otherwise H-covered Si(110), band of the antisymmetric C-H stretch of CH3 bonded to Ga (4 modes per cell) at the reacting site after the step Ga(CH3)3(g) → Ga(CH3)2* + CH3* (at two bonded surface atoms (bare Si and bare Si)), 1.3 nm² cell
functional: r2SCAN+rVV10
remark: the product may have lower forms
minimum harmonic wavenumber among the band's modes: 3079 1/cm
maximum harmonic wavenumber among the band's modes: 3129 1/cm
ν̃_harm (E ⊥ surface): 3109 1/cm
harmonic frequency for in-plane polarization: 3096 1/cm

hexagonal La₂O₃, La-site Al adjacent to the O vacancy (Al_La–V_O), charge state +2, on three O sites of coordination 6, 4 and 4, C1 site symmetry
functional: RPBE at r2SCAN's lattice
average distance between the defect Al atom and 4 neighboring O atoms: 1.825 Å

sinoite (Si₂N₂O), antisite O on the N sublattice (O_N), μ_tot(q = +1) = 0 μB, μ_tot(q = 0) = 1 μB
functional: DD-r2SCAN
remark: one charge is never the lowest (negative U); one vibration describes it poorly; such values missed their lab check
HR factor, q = +1, starting at the q = 0 geometry: 49
ħω_eff, charge state q = +1, along the +1/0 configuration coordinate: 60 meV
ħω_eff, charge state q = 0, along the +1/0 configuration coordinate: 46 meV
PL band width W(0 K) for hole capture by the 0 state: 0.64 eV

fluorine interstitial defect in amorphous In-Ga-Zn oxide of metal composition In:Ga:Zn = 2:3:1, site where it relaxes to a fluoride ion in the -1 charge state, F coordinated to Ga (1.96 Å) and Zn (2.04 Å), Fermi level at the CBM, relative to ½F₂
functional: DD-PBE0
remark: a learned potential made the glass; not checked against measurements; one site in one model; includes a lasting rearrangement of the glass
ΔEf (charge -1): -3.19 eV

ZnO, O-site N adjacent to O-site S (N_O–S_O), charge 0, spin 1/2, about Cs symmetry, nucleus: Zn with 3 O at 1.96 Å and 1 S at 2.29 Å, 5.22 Å from the atom with the most spin
functional: DD-PBE0 on HSE06 geometries
⁶⁷Zn quadrupolar coupling constant CQ: 13.6 MHz
integrated spin magnetization in the atom's Voronoi volume: 0.014 electrons

the intermediate in the aqueous oxidation of the Si-Si bond of SiH(SiH3)2-SiH3 (a cluster model of silicon) by HO2⁻, 4 further explicit waters, etchant at 1 mol/L, multistep oxidation; at this point: with the bond whole
functional: ωB97M-V/SMD//B3LYP-D4
Wiberg bond index of the Si–Si bond to the leaving group: 0.94
q_IAO(central Si): -0.02 e
IAO charge on the leaving Si: 0.55 e

α-quartz GeO₂ [P3₁21], O-site N adjacent to Ge-site Y (N_O–Y_Ge), spin-1 center in the 0 charge state, symmetry close to C1
functional: HSE06
remark: such values missed their lab check; not corrected for spin contamination; values under 150 MHz may be the supercell's
axial ZFS DSS from the spin-spin interaction alone: 51606 MHz
absolute value of the rhombic ZFS parameter E (spin-spin part): 80 MHz

the aqueous cleavage of the Si-O bond of Si(C(CH3)3)(CH3)2-OSiH3 (a cluster model of a silylated oxide or low-k film) by water (helped by H3PO4), 3 further explicit waters, etchant at 1 mol/L, direct path with no adduct
functional: ωB97M-V/SMD//B3LYP-D4
remark: this method missed its lab check
Gibbs free energy of activation ΔG‡ at 25 °C for the greatest climb from the reactants or any previously reached minimum: 119.2 kJ/mol
decadic logarithm of the Eyring–Polanyi rate per bond in s⁻¹ at 25 °C with etchant at 1 mol dm⁻³: -8.1
per-bond log_10(k_TST/L mol⁻¹ s⁻¹) at 25 °C in the dilute limit: -8.1

bare α-quartz SiO2(0001), closed by siloxane bridges, etch step (*O)SiF3 + H2O(g) → *OH + SiF3(OH)(g) (H2O breaking the last Si-O back bond; once the site has reacted with 3 HF), 1.44 nm² cell
functional: transition-state theory on HSE06-D3(BJ)//r2SCAN+rVV10 with a CCSD(T) cluster correction
remark: r2SCAN+rVV10 missed its lab check on barriers
log₁₀[r(1 Torr, 25 °C)/s⁻¹] for reaction from the gas phase (r per free site): -13.8
log₁₀[r(1 Torr, 250 °C)/s⁻¹] for reaction from the gas phase (r per free site): -7.1
log₁₀[r(1 Torr, 600 °C)/s⁻¹] for reaction from the gas phase (r per free site): -3.3
log10 of the rate constant in s⁻¹ for reaction from the adsorbed state at 25 °C: -11.6
log10 of the rate constant in s⁻¹ for reaction from the adsorbed state at 250 °C: -1.5
log10 of the rate constant in s⁻¹ for reaction from the adsorbed state at 600 °C: 3.9

Ir(111), with a quarter layer of O in fcc hollows (2×2), surface Ir atom (bonded to 9 Ir, and to Cl of the adsorbate; 1.2 Å below the adsorbate-free surface's top heavy atom) beside intact adsorbed MoOCl4, coverage 0.98 per nm²
functional: r2SCAN on r2SCAN+rVV10 geometries
remark: at best metastable, as a reacted form is lower
initial-state Bader charge of Ir (no core hole): 0.10 e
final-state partial charge on Ir from Bader analysis, including the charge of the core hole: -0.07 e

(NH₂ + H)/GaN(101̄0) (one Ga-NH₂ bond per top Ga, one N-H bond per top N), surface N atom (bonded to H and Ga, and to Hf of the adsorbate; level with the adsorbate-free surface's top heavy atom) beside the adsorbed product of the step N-H* + Hf(NMe2)4 → N-Hf(NMe2)3* + HNMe2, surface coverage 1.01 nm⁻²
functional: r2SCAN ΔSCF on r2SCAN+rVV10 geometries
remark: its lab check passed, but had no case like this; the product may have lower forms
N 1s core-level binding energy (CLBE, from the surface's pre-adsorption vacuum level, aligned to one measured peak): 400.36 eV
XPS chemical shift of N 1s from the substrate component: -0.71 eV
N 1s BE shift from the substrate line (initial-state part only): -1.28 eV
relaxation contribution to the N 1s chemical shift with respect to the substrate peak: 0.57 eV

amorphous Ga-Zn-O with Ga:Zn = 1:1, O atom (bonded to 2 Ga and 1 Zn at 1.84 to 1.95 Å), undefected host, quenched structure no. 4
functional: HSE06 on r2SCAN geometries
remark: such values missed their lab check; a learned potential made the glass
C_Q(¹⁷O): 4.82 MHz

ZrB2 [P6/mmm], AlB2-type structure, in tension along [0001], other stresses relaxed
functional: RPBE
true stress in tension at 15% strain: 39.1 GPa
true stress in tension at 17.5% strain: 42.6 GPa
true stress in tension at 20% strain: 45.6 GPa
true stress in tension at 22.5% strain: 48.0 GPa
true stress in tension at 25% strain: 49.7 GPa
true stress in tension at 27.5% strain: 50.7 GPa

one Pb atom on a free-standing octahedral (1T) SnS₂ monolayer missing one S atom from the upper face and a nearest S atom from the lower face
functional: HSE06+rVV10 on r2SCAN+rVV10 geometries
remark: not checked against measurements; a trap on the path costs more to leave
ΔE‡ for passage through the sheet, relative to the landing site: 1.50 eV

AlNi₃ [Pm3̄m], helium trapped by the nickel vacancy, He adjacent to 4 Al and 8 Ni
functional: r²SCAN
remark: run without spin, though r2SCAN would give the crystal moments
He LVM energy (lowest of 3 modes, fixed host): 51 meV
second-lowest of the three local vibrational mode energies of He (host atoms fixed): 56 meV
highest vibrational mode energy ħω of He (host atoms fixed): 56 meV

bare rutile TiO2(110), ordered monolayer of the amine C18H39N (R-NH2 → RNH2*, R = octadecyl)
functional: rev-vdW-DF2
remark: this kind of calculation missed its lab check; sensitive to the slab's thickness; at one density or more, not every molecule is bonded to the surface
SAM packing density with the lowest energy per adsorbate (2.61 vs 3.49 vs 5.23): 2.61 molecules/nm²

product complex of the gas-phase protolysis Ru(C2H5)Cp(CO)2 + CH3CH2OH → Ru(CH3CH2O)(C2H5)(CO)2 + CpH, singlet state
functional: ωB97X-D3(BJ)
length of the Ru–C bond that is cleaved in the reaction: 2.47 Å
MBO of the Ru–C bond that breaks in the reaction: 0.54
length of the H–O bond that is cleaved in the reaction: 4.60 Å
MBO of the H–O bond that breaks in the reaction: 0.00
Ru-O bond distance (bond that forms during the reaction): 1.96 Å
Mayer bond order (MBO) of the Ru–O bond created during the reaction: 0.67

pristine aluminum (111) substrate, Ti atom (bonded to 4 N, and to 2 Al of the surface) of intact adsorbed Ti(NMe2)4, surface coverage 0.91 nm⁻²
functional: PBEsol ΔSCF on r2SCAN+rVV10 geometries
remark: its lab check passed, but had no case like this; partly dissociated, with a bond stretched by over 18%; its calibration, in a metal, may not carry over; less sure for a transition metal in a compound
Ti 2p3/2 BE (vs. EF, one-point calibration to experiment): 455.08 eV

sapphire (Al₂O₃), Al-site Ge adjacent to Al-site La (Ge_Al–La_Al), charge 0, spin 1/2, about C1 symmetry, nucleus: O with 3 Al at 1.84 to 1.98 Å, 1 Ge at 2.15 Å and 1 La at 2.82 Å, 2.15 Å from the atom with the most spin
functional: DD-PBE0 on HSE06 geometries
remark: this charge is never the stable one
¹⁷O A_iso: -147 MHz
anisotropic ¹⁷O hyperfine coupling constant b (A∥ = a + 2b): -22.5 MHz
oxygen-17 quadrupole coupling constant (QCC): 1.83 MHz
integrated spin magnetization in the atom's Voronoi volume: 0.139 electrons

hydroxylated monoclinic HfO2(-111), with 2.3 terminal OH and 2.3 bridging OH per nm², after 3.1 exchanges per nm² of OH for Cl, one impact of a neutral 50 eV Ar atom, incident along the normal, aimed at a point 0.1 Å from the highest Hf atom, on a line that passes 1.87 Å from O at the top and 0.10 Å from Hf 1.0 Å below the top, slab at 0 K, at the moment of the greatest force on the projectile
functional: RPBE on r2SCAN geometries
remark: not checked against measurements; the pseudopotentials make the closest collision's repulsion too high; one trajectory, not a mean
E_pot − E_pot(slab at rest, projectile at ∞): 41.43 eV

second transition state in the aqueous cleavage of the Si-O bond of SiF3-OZr(OH)3 (a cluster model of a silicate of Zr) by HF, 3 further explicit waters, etchant at 1 mol/L, associative path; at this point: 2 H transfers
functional: ωB97M-V/SMD//B3LYP-D4
Si–O(leaving group) Wiberg bond index: 0.73
q_IAO(central Si): 2.03 e
IAO charge on the leaving O: -0.96 e

cubic diamond (C), Ru on a lattice site (Ru_C), charge +1, spin 1/2, about D2d symmetry, nucleus: C with 4 C at 1.52 to 1.56 Å, 2.57 Å from the atom with the most spin, mean of 4 alike
functional: r2SCAN on HSE06 geometries
remark: not a gapped ground state in this method; in a test radical the isotropic part was over 25% off the all-electron value
A_iso(¹³C): 19.9 MHz
dipolar ¹³C hyperfine coupling constant T (A∥ = a_iso + 2T): 2.51 MHz

β-Si₃N₄(0001) terminated with 6.0 NH₂ and 6.0 NH groups per nm², reaction N-SiH2(NEt2)* + N2H4 → N-SiH2(NHNH2)* + HNEt2 (co-reactant's ligand exchange; following N-H* + SiH2(NEt2)2 → N-SiH2(NEt2)* + HNEt2; the grafted Si is bonded to one NH of the surface), periodic cell with a 1.50 nm² cross section
functional: RPBE//r2SCAN+rVV10
remark: r2SCAN+rVV10 missed its lab check on barriers
transition-state energy above the adsorbed reactants: 1.35 eV
TS energy relative to isolated reactants: 1.50 eV
Ea,rev (from adsorbed products): 1.48 eV
overall Ea (max. rise from any state to a later state, incl. desorption): 1.50 eV

clean β-Ga₂O₃(010) surface, surface Ga atom (bonded to 3 O, and to O of the adsorbate; 0.2 Å below the adsorbate-free surface's top heavy atom) beside intact adsorbed MeOH, surface coverage 0.73 nm⁻²
functional: r2SCAN+rVV10
remark: the surface is metastable, as it has a lower form
shortest Ga–O bond: 1.76 Å
longest Ga-O bond distance: 1.86 Å
r(Ga_surf–O_ads): 1.95 Å

Mo/Si-terminated tetragonal MoSi₂(110) with one Si atom 4.5 Å below the surface replaced by Hf
functional: RPBE on rescaled rev-vdW-DF2 geometries
remark: the same calculation in rev-vdW-DF2 missed its lab check on pure metals
E_f(Hf_Si) with respect to solid Hf and Si: 1.62 eV

Pd in place of one Ti atom 2.2 Å below the TiN(100) surface
functional: rev-vdW-DF2
remark: this method missed its lab check on pure metals; run without spin, though it may be magnetic
E_f(Pd_Ti) with respect to solid Pd and Ti: 5.65 eV
ΔE_seg (this site minus the equivalent site at 4.2 Å depth): -0.65 eV

gas-phase ion-pair formation e⁻ + SbH(NEtMe)2 → SbH(NEtMe)⁻ + NEtMe⁺ (rearranged) + e⁻
functional: CCSD(T)//ωB97X-D3(BJ)
remark: not checked against measurements
thermochemical reaction threshold ΔE(0 K): 6.26 eV

reaction AlCpI* → Al(Cp)* + I* on Al-terminated NiAl(100)
functional: harmonic transition-state theory on RPBE//rev-vdW-DF2
remark: an adsorbate's ring lies on the surface, and has nearly left its metal
log10 of the forward rate constant in s⁻¹ at 200 °C: 11.1
log10 of the forward rate constant in s⁻¹ at 300 °C: 11.3
log10 of the forward rate constant in s⁻¹ at 400 °C: 11.5
log10 of the site-normalized backward rate constant in s⁻¹ at unit coverages, 300 °C: 8.4

reaction RhCl(CO)₂* → RhCl(CO)* + CO* on the Al/Rh termination of RhAl(110) precovered by CH₃ at 5.9 per nm², simulation cell of 1.01 nm² in the surface plane
functional: harmonic transition-state theory on rev-vdW-DF2
remark: this method missed its lab check on clean surfaces' barriers; any barrier to entering the layer is left out; may be too fast, as any rise to the separated fragments isn't counted
log10 of the unblocked reaction probability per gas-surface encounter at 300 °C (no blocking by the layer): 0.0

4H-SiC, Si-site Be adjacent to Si-site Sc (Be_Si–Sc_Si), energetically preferred configuration in each charge state
functional: DD-r2SCAN
remark: not checked against measurements
P_min (q = -2, EF at VBM), lowest principal value of the elastic dipole tensor Pij (P > 0 for expansion): 8.4 eV
intermediate principal double-force moment of the defect (elastic dipole, positive = expansive), charge -2, Fermi level at the top of the valence band: 13.2 eV
largest eigenvalue of the defect force-dipole tensor at charge -2, with the Fermi level at the valence band edge (positive when the defect expands the lattice): 13.9 eV

Si vacancy near the interface of HfO₂/SiO₂ on Si₀.₅Ge₀.₅(001) pseudomorphically strained to Si, site 7.4 Å inside Si₀.₅Ge₀.₅ from interface 1, where the upper (001) face of Si₀.₅Ge₀.₅ meets SiO₂, with 4 Si nearest neighbours
functional: r²SCAN
remark: one site in one model; one charge is only metastable; the defect moves or rebonds away from this site; a nearby site is lower; a lower state of another sort isn't counted; its rebonding leaves an atom further out short of a bond; not converged with the cell's size; the same calculation in HSE06 missed its lab check
thermodynamic charge-state transition energy (+1/0) from the valence band top of Si₀.₅Ge₀.₅: 0.86 eV
thermodynamic charge-state transition energy (-1/-2) from the valence band top of Si₀.₅Ge₀.₅: -0.79 eV

CO adsorbate on monoclinic ZrO₂(001) bearing 7.5 bridging F per nm² from fluorination, molecular adsorption, coverage 0.93 nm⁻²
functional: ωB97M-V//r2SCAN+rVV10
remark: not checked against measurements
adsorption energy (negative if bound): -0.53 eV